Calculated properties

We ran r2SCAN+D3(BJ)-ATM on ZnAgPdBa (space group R3m, no. 160) and found that its volume per atom is 24.4 Å³ per atom.

We ran DFT-LDA on a (100) slab of PdV2 (space group P4/nmm, no. 129) (5.9 Å film) and found that its magnetic moment is 0.56 Bohr magnetons per atom.

When the (110) surface of Y2ZrAs3 (space group I4/mmm) (11.2 Å film) is calculated with DFT-LDA, the electronic DOS in a window of about ±0.2 eV centered on the Fermi energy is 0.293 states/eV per atom.

We ran DFT (PBEsol) on TbLiSe2 (space group R-3m, no. 166) and found that its E_form is -1.69 eV per atom.

When the (11-20) surface of AlB3P2As2 (space group P3m1) (5.1 Å film) is calculated with HSE06 hybrid DFT, the ionisation energy is 5.72 eV.

When Au substituting for Pd (site 1 of 4) in CoPdNi (space group P3m1) (25% Au) is calculated with DFT-LDA (remark: doubtful), the total spin magnetic moment of the cell is 10.15 μ_B.

When In5ZnMg4 (space group P-1, no. 2) is calculated with rev-vdW-DF2 (remark: doubtful: it includes the strain energy of another functional's geometry), the E_form is -0.02 eV per atom.

We ran HSE06 hybrid DFT on a (100) slab of Na2FrAsS4 (space group I-42m, no. 121) (10.8 Å film) and found that its calculated E_gap is 3.28 eV.

When a Cr-on-Pd substitution in Pd2Ta (space group Immm, no. 71) (1 in 18) is calculated with r2SCAN meta-GGA (remark: doubtful), the substitution energy E_sub is 1.43 eV.

We ran DFT (PBEsol) on a (001) slab of Nb2ScO6 (space group P21/c, no. 14) (8.5 Å film) and found that its surface energy γ is 0.91 J m⁻².

When the (11-20) surface of CeAl2Ge2 (space group P-3m1) (8.5 Å film) is calculated with DFT (PBEsol) (remark: doubtful), the magnetic moment is 0.20 Bohr magnetons per atom.

When a (11-20) slab of TiZr3As4 (space group P3m1, no. 156) (5.6 Å film) is calculated with DFT-LDA, the vacuum work function is 4.35 eV.